First-principles data

protonolysis reaction SiF₃OH(g) + H₂O(g) → SiF₂(OH)₂(g) + HF(g) by transition-state theory with Eckart tunneling on PBE0-D3(BJ)//ωB97X-D3(BJ) (remark: the same calculation in ωB97M-V missed its lab check on rates) → log10 of the rate constant in cm³ molecule⁻¹ s⁻¹ (100 °C, high-pressure limit) -26.6, log10 of the rate constant in cm³ molecule⁻¹ s⁻¹ (200 °C, high-pressure limit) -24.0, log10 of the rate constant in cm³ molecule⁻¹ s⁻¹ (300 °C, high-pressure limit) -22.2, log10 of the rate constant in cm³ molecule⁻¹ s⁻¹ (400 °C, high-pressure limit) -21.0
Ge(110) with one H on each top Ge atom, etch step (*Ge)(*GeH)GeBr2 + Br(g) → (*GeH)GeBr3 + *Ge• (Br• breaking the Ge-Ge back bond; once the site has reacted with 1 HBr), simulation cell with a 1.36 nm² cross-section parallel to the surface by RPBE//r²SCAN+rVV10 (remark: not checked against measurements; without the halogen atom's spin-orbit coupling) → reaction energy (from the separated reactants to the product) -2.40 eV
gaseous Mn(EtCp)(OH), name: (ethylcyclopentadienyl)(hydroxo)manganese by ωB97M-V without VV10//ωB97X-D3(BJ) → dipole moment 1.34 D
hydroxylated (0001) surface of α-Al₂O₃ at a bridging OH coverage of 15.3 nm⁻², band of the O-H stretch of hydrogen-bonded OH bonded to two Al (the highest in wavenumber of 4 such; one mode per cell) at the reacting site after the step O-H* + (O)2HfCl2* → (O)3HfCl* + HCl (earlier: HfCl4 binds at O-H and loses Cl as HCl, then the grafted group loses Cl as HCl to another O-H), cell covering 1.4 square nanometres by r²SCAN+rVV10 (remark: not checked against measurements; the product may have lower forms) → infrared intensity (per cell, field normal to the surface) 2.6 km/mol
hydroxylated (101) face of α-cristobalite SiO₂ with 4.9 OH nm⁻² present as single silanols, band of the Si-O stretch of O bonded to Mo and Si (mixed with the Mo-O stretch of O bonded to Mo and Si; one mode per cell) at the reacting site after the step O-MoOCl3* + NH3 → O-MoOCl2(NH2)* + HCl (earlier: MoOCl4 binds at O-H and loses Cl as HCl), cell covering 1.6 square nanometres by r²SCAN+rVV10 (remark: the product may have lower forms) → mean length of the stretching bonds 1.622 Å, Cartesian force constant between the bond's two atoms (along the bond) 21.6 eV/Å², share of the named motion in the band 48 %
reaction SiH₂I₂* → SiHI₂* + H* on Si-terminated NiSi₂(111) precovered with 1.7 PF₃ per nm², 1.15 nm² of surface per periodic cell by harmonic transition-state theory on RPBE//rev-vdW-DF2 (remark: any barrier to entering the layer is left out) → log10 of the reaction probability per collision from the gas (300 °C, if the layer doesn't block it) -12.4
rutile TiO₂ [No. 136], Ag incorporated on the Ti sublattice (Ag_Ti), charge -2, spin 1/2, about C2h symmetry, nucleus: Ag with 6 O at 2.10 to 2.30 Å, part of the defect and with the most spin by PBEsol on HSE06 geometries (remark: transition-metal guests' couplings missed their lab check; the orbital term is left out, and may be large) → isotropic ¹⁰⁷Ag hyperfine coupling a 36.1 MHz, axial ¹⁰⁷Ag hyperfine coupling b (A∥ = a + 2b) -27.4 MHz
zinc interstitial in amorphous SiOCN with 11% hydrogen, charge state 0, ground-state site in each structural model, averaged over models by r2SCAN meta-GGA (remark: this method missed its lab check; the glass is a bond-switching model) → distance from Zn to its nearest atom 1.65 Å
decomposition of CHCCHCC* to CCCHCC* + H* over Al/Co-terminated CoAl(110) in the presence of preadsorbed atomic iodine (3.3 atoms/nm²), 0.91 nm² of surface per periodic cell by RPBE//rev-vdW-DF2 (remark: not checked against measurements) → reaction energy (each species adsorbed separately) 0.23 eV
O atom transfer from adsorbed HCHO to the Al-terminated Ni₂Al₃(101̄1) surface, leaving CH₂* by harmonic transition-state theory on rev-vdW-DF2 (remark: this method missed its lab check on barriers) → log10 of the forward rate constant in s⁻¹ (200 °C) 5.1, log10 of the forward rate constant in s⁻¹ (300 °C) 6.6, log10 of the forward rate constant in s⁻¹ (400 °C) 7.7, log10 of the backward rate constant in s⁻¹ (300 °C, per site at unit coverages) -8.7, log10 of the reaction probability per collision from the gas (300 °C) 0.0
bromellite (BeO), B interstitial (Bᵢ), in the q = +3 charge state by HSE06 hybrid DFT → distance from B to O (the nearest O) 1.48 Å, stretching force constant between B and O (the nearest O) 11.5 eV/Å², distance from B to O (the 2nd nearest O) 1.48 Å, stretching force constant between B and O (the 2nd nearest O) 10.8 eV/Å², distance from B to O (the 3rd nearest O) 1.51 Å, stretching force constant between B and O (the 3rd nearest O) 7.0 eV/Å²
Co_3 adsorbed on Si(100)-(2×1) with every dimer terminated as OH–Si–Si–H and all OH ends on the same side of the row, energetically lowest form found, including reactive binding to the surface by r²SCAN+rVV10 (remark: this method missed its lab check; an atom lies within the surface; may include a change of the surface itself; the lowest form lies wholly beneath the top layer; it reacts with the surface, and a lower structure may well be missing) → binding energy per atom against isolated adatoms (positive if bound) -0.03 eV
the reaction H2O* → OH* + H* on Si-terminated PtSi(011) (axes b < a < c) precovered with 7.6 O per nm², 1.58 nm² cell by optB88-vdW//rev-vdW-DF2 (remark: the same calculation in rev-vdW-DF2 missed its lab check on clean surfaces' barriers; the layer has a lower arrangement that the search missed; the surface itself rearranges; counts from the reactant's rearranged layer; may include a further rebuilding of the surface) → energy of the transition state less that on the clean surface, both relative to the gas -0.15 eV
VSi₂ [No. 180], C40-type, sheared along [011̄0] on the (0001) plane, remaining stresses relaxed to zero by r2SCAN meta-GGA → distance between the Si-Si neighbours that the load stretches most (at 0% shear strain) 2.464 Å, distance between the Si-Si neighbours that the load stretches most (at 1.4% shear strain) 2.473 Å, distance between the Si-Si neighbours that the load stretches most (at 3.5% shear strain) 2.486 Å, distance between the Si-Si neighbours that the load stretches most (at 7% shear strain) 2.513 Å, distance between the Si-Si neighbours that the load stretches most (at 10.5% shear strain) 2.543 Å, distance between the Si-Si neighbours that the load stretches most (at 14% shear strain) 2.581 Å
polar orthorhombic (Pca21) Hf0.5Zr0.5O2 with Al on 6.25% of the cation sites and W on 3.12% of the cation sites, stress-free, one quasi-random Zr15Hf14Al2WO64 cell, uniform polarization reversal with the polar and spacer layers swapping roles by DFT-LDA (remark: not checked against measurements; the band's highest image may be no saddle; another path to the same state is lower) → switching barrier 98.3 meV per formula unit
an O vacancy with added N near the interface of amorphous Al2O3 on monolayer MoS2, 1.5 Å into the amorphous Al2O3 from interface 1 by HSE06+D3(BJ) (remark: one site in one model; this method missed its lab check) → transition level above valence band of monolayer MoS2 (0/-1) 1.92 eV
aniline adsorbed on β-Si3N4(0001) with 6.0 Cl and 6.0 NH per nm², coverage 0.67 per nm², intact by r²SCAN+rVV10 (remark: not checked against measurements) → adsorption energy (negative if bound) -0.41 eV
baddeleyite (ZrO₂), pair made of Ta incorporated on the Zr sublattice and Si incorporated on the Zr sublattice (Ta_Zr–Si_Zr), charge 0, spin 1/2, about C1 symmetry, nucleus: O with 3 Zr at 2.08 to 2.14 Å, 2.79 Å from the atom with the most spin by HSE06 hybrid DFT (remark: this charge is never the stable one) → isotropic ¹⁷O hyperfine coupling a -46.1 MHz, axial ¹⁷O hyperfine coupling b (A∥ = a + 2b) -4.63 MHz, quadrupole coupling eQVzz/h of ¹⁷O 0.86 MHz, field-gradient asymmetry η 0.55, net spin on the atom (in its Voronoi cell) 0.052 electrons, net s spin on the atom (in its PAW sphere) 0.005 electrons
reaction [La(C₂H₄NO₂)(H₂O)₈]²⁺ ⇌ [La(C₂H₄NO₂)(OH)(H₂O)₆]⁺ + H₂O + H⁺ in aqueous solution, ligand, in any protonation state: glycinate by ωB97M-V/SMD//B3LYP-D4 with 12 explicit outer waters (remark: this method missed its lab check; the method's mean absolute error on like measurements is 1.6 log units) → pKa at 25 °C 11.3, standard Gibbs energy of reaction at 25 °C 64.6 kJ/mol
amorphous In-Ga mixed oxide with a molar In-to-Ga ratio of 1:5, Ga atom (bonded to 4 O at 1.83 to 1.95 Å), quenched sample no. 7, free of defects by HSE06 on r²SCAN geometries (remark: such values missed their lab check; a learned potential made the glass) → quadrupole coupling C_Q of ⁷¹Ga 26.6 MHz
monoclinic HfO₂ [No. 14], Pd incorporated on the Hf sublattice (Pd_Hf), charge -3, spin 1/2, about C1 symmetry, nucleus: Hf with 7 O at 2.05 to 2.32 Å, 2.91 Å from the atom with the most spin by PBEsol on HSE06 geometries (remark: hardly checked against measurements for such a metal; the isotropic part lacks core polarization) → isotropic ¹⁷⁷Hf hyperfine coupling a -3.99 MHz, axial ¹⁷⁷Hf hyperfine coupling b (A∥ = a + 2b) 0.27 MHz
Ru₃₅W₆₅ with an amorphous structure, from a melt-quench simulation by DFT (PBEsol) (remark: one sample is partly crystalline; a learned potential made the glass) → density 17.0 g/cm³
aqueous In-N scission with OH⁻ as the etching species (InCl₂(H₂O)-NH₂ cluster for InN), hydrolysis reaction, 3 additional explicit waters, etchant concentration 1 mol/L by ωB97M-V/SMD//B3LYP-D4 (remark: this method missed its lab check; includes the metal's uptake of water; the metal may hold too few waters) → Gibbs energy of the product complex relative to the separated reactants (25 °C) -21.3 kJ/mol
(101̄4) facet of MnCl₂, reaction Mn* + Cl* + Hacnac(g) → Mn(acnac)* + HCl(g) (acnac = 4-iminopent-2-en-2-olate) at a top Mn atom (originally bonded to 5 Cl), simulation cell with a 1.58 nm² cross-section parallel to the surface by rev-vdW-DF2//r²SCAN+rVV10 (remark: not checked against measurements) → reaction energy of the ligand's uptake 0.33 eV
Cl adatom on C-precovered, Si-terminated Mo₃Si(110) (8.9 C/nm²), 1.35 nm² of surface per periodic cell by rev-vdW-DF2 (remark: the surface itself rearranges; may include a further rebuilding of the surface) → shortest bond from adsorbate Cl to surface Si 2.08 Å
clean In₀.₅Ga₀.₅As(110), etch step CH3Cl(g) → CH3 (on 1 As) + Cl (on 1 In) (CH3Cl breaking its C-Cl bond), computational cell spanning 1.46 nm² in the surface plane by HSE06-D3(BJ)//r²SCAN+rVV10 (remark: its k-points omit Γ, so the gap may be too wide; the alloy is an ordered stand-in) → calculated gap of the thin slab with its surface states (before the step) 1.97 eV, highest occupied level of the slab (before the step, relative to vacuum) -5.54 eV, lowest unoccupied level of the slab (before the step, relative to vacuum) -3.56 eV, calculated gap of the thin slab with its surface states (at the transition state) 2.00 eV, calculated gap of the thin slab with its surface states (with the products adsorbed) 1.98 eV
amorphous Ga-Zn mixed oxide with a molar Ga-to-Zn ratio of 2:1, O atom (bonded to 2 Ga and 1 Zn; 2.92 Å from the defect) at interstitial H (charge -1; as H on metal; nearest metals Ga at 1.6 Å, Zn at 1.9 Å, Ga at 3.0 Å, Ga at 3.3 Å and Ga at 3.6 Å) by HSE06 on r²SCAN geometries (remark: such values missed their lab check; a learned potential made the glass; usually not the lowest form at this charge; includes a lasting rearrangement of the glass) → quadrupole coupling C_Q of ¹⁷O 5.54 MHz
InAlP₂ [No. 115], Ce incorporated on the In sublattice (Ce_In) by r2SCAN meta-GGA → unpaired electrons (charge +1) 0.0, unpaired electrons (charge 0) 1, local moment on the Ce atom (charge 0, in its PAW sphere) 0.94 μB
a-HfO₂ on monolayer WS₂, O atom (bonded to 3 Hf at 2.01 to 2.28 Å; 2.4 Å from the defect's centre; 3.7 Å into the amorphous HfO2 from the interface) at an O vacancy (charge +2; 2.1 Å into the amorphous HfO2 from the interface) in a stack by HSE06 on HSE06+D3(BJ) geometries (remark: one small model of the interface; includes a wider rearrangement of the stack) → intrinsic-atomic-orbital (IAO) charge of O (ground state) -0.77 e
clean AlN(101̄0), ordered monolayer of the carboxylic acid C12H24O2 (R-COOH → RCOO* + H*, R = undecyl, H* on a surface anion), surface density 4.32 molecules per nm², 2 in each cell by BEEF-vdW on rev-vdW-DF2 geometries (remark: this kind of calculation missed its lab check; such changes were mostly too negative) → change in work function on coating (the step in the vacuum level, with no band bending) -0.44 eV
Pca2₁ HfO₂ with Al on 6.25% and W on 3.12% of the cation sites, σ = 0, Hf₂₉Al₂WO₆₄ SQS (one configuration), monodomain, direction 1 = longest axis, direction 3 = +P defined from the fluorite structure by r2SCAN meta-GGA (remark: not checked against measurements) → elastic constant C11 253 GPa, elastic constant C22 381 GPa, elastic constant C33 385 GPa, elastic constant C23 114 GPa, elastic constant C13 57 GPa, elastic constant C12 86 GPa
wet-etch step in which HCl in water breaks the Cd-S bond of the CdS cluster model Cd(OH)(H₂O)₂-SH, with 3 extra waters treated explicitly, 1 mol L⁻¹ preassembled etchant, metal first coordinates the incoming group by ωB97M-V/SMD//B3LYP-D4 (remark: this method missed its lab check; the metal has fewer neighbors than in many solids, so may react far more easily than its film; the metal may hold too few waters; ωB97M-V's barriers on metals are below measured ones) → gas-phase electronic part of the Gibbs energy barrier at 25 °C 125.2 kJ/mol, continuum solvation part of the Gibbs energy barrier at 25 °C -64.3 kJ/mol, zero-point part of the Gibbs energy barrier at 25 °C -3.7 kJ/mol, thermal enthalpy part of the Gibbs energy barrier at 25 °C -0.7 kJ/mol, entropic (-TΔS) part of the Gibbs energy barrier at 25 °C 1.7 kJ/mol